According to HSE06+D3(BJ), a nanosheet of Cu2HfSe3 (space group P21/m) (layer count 1) has a theoretical band gap of 1.2 eV.
At the hybrid DFT (HSE06) level, BaSrPt (space group P3m1) shows a theoretical band gap of 0.0 eV.
According to DFT-LDA, SbAlTe3 (space group P-1) has a theoretical band gap of 0.0 eV.
At the hybrid DFT (HSE06) level, the (100) surface of MgBeZn2O4 (space group I-42m) (11.0 Å film) shows a theoretical band gap of 2.1 eV.